Within GAM, Cu replacing Cd (CuCd) in CdInSSb (space group No. 160) (substitution level 1/7) (remark: doubtful) is found to have a substitution energy E$_{sub}$ of 1.18 eV.
Al substituting for Ta in rock-salt TaC (space group Fm-3m) (1 in 16) was studied in HSE06 hybrid DFT (remark: doubtful: it includes the strain energy of another functional's geometry), where its substitution energy E$_{sub}$ equals 1.93 eV.